Computed values

Formula & Case & Method & Remark & Core-level Sb 3d binding-energy shift (relative to the perfect crystal) [eV] \\
\hline
cubic gallium antimonide & $\mathrm{S_{Sb}}$, charge +1, atom: Sb with 4 Ga at 2.65 to 2.68 Å, 4.3 Å from the defect & HSE06 ΔSCF on r2SCAN geometries & such values missed their lab check, which had only other elements; one k-point can split like atoms by about 0.3 eV & 0.22 \\